First-principles data

## GaN, K replacing Ga (KGa), total spin moment of 2 μB in the 0 charge state and 1 μB in the -1 charge state
HSE06 results
remark: the spin is unsure; the carrier changes its orbital on the way; such barriers missed their lab check, and real ones can be far lower
non-radiative electron-capture barrier by Marcus theory, starting from charge state 0: 0.87 eV
activation barrier for capture of a hole at charge -1, Marcus model: 0.13 eV

## α-quartz O$_{2}$Si [P3$_{2}$21], P–vacancy defect pair (PSi–VO), spin magnetic moments of 0 and 1 μB in charge states +3 and +2, respectively, metastable in charge state +2
HSE06 results
remark: it has rearranged away from the named sites; the pair isn't bound at some charges; an unsure charge correction; other motions may carry the capture; the carrier changes its orbital on the way; such barriers missed their lab check, and real ones can be far lower
non-radiative electron-capture barrier by Marcus theory, starting from charge state +3: 0.67 eV

## monoclinic HfO$_{2}$ [P2$_{1}$/c], interstitial B atom (B$_\text{i}$), spin magnetic moments of 1 and 0 μB in charge states -2 and -3, respectively, metastable in charge state -2
r2SCAN results
remark: one charge is never the lowest (negative U); the host also self-traps holes; such barriers missed their lab check, and real ones can be far lower
activation barrier for capture of a hole at charge -3, Marcus model: 2.43 eV

## β-N$_{4}$Si$_{3}$, Ir replacing Si (IrSi), total spin moment of 2 μB in the -1 charge state and 1 μB in the -2 charge state
r2SCAN results
remark: the spin is unsure; the carrier changes its orbital on the way; other motions may carry the capture; such barriers missed their lab check, and real ones can be far lower
non-radiative electron-capture barrier by Marcus theory, starting from charge state -1: 0.20 eV

## β-Ga2O3 [C2/m], Cr on Ga's site, on the Ga site with 6 O neighbours at a mean 2.00 Å, net spin 1 μB at charge +2 and 2 μB at charge +1, in a metastable form at charge +2
DD-r²SCAN results
remark: may be a broken-symmetry spin state; the carrier changes its orbital on the way; the host also self-traps holes; such barriers missed their lab check, and real ones can be far lower
activation barrier for capture of a hole at charge +1, Marcus model: 0.06 eV

## Si, Se–vacancy defect pair (SeSi–VSi), total spin moment of 1 μB in the +1 charge state and 2 μB in the 0 charge state
HSE06 results
remark: the spin is unsure; the carrier changes its orbital on the way; such barriers missed their lab check, and real ones can be far lower
non-radiative electron-capture barrier by Marcus theory, starting from charge state +1: 0.11 eV
activation barrier for capture of a hole at charge 0, Marcus model: 0.10 eV

## 4H-SiC [P63mc], Sc on Si's site, on the quasi-cubic site of Si, net spin 1 μB at charge 0 and 0 μB at charge -1
HSE06 results
remark: such barriers missed their lab check, and real ones can be far lower
activation barrier for capture of a hole at charge -1, Marcus model: 0.00 eV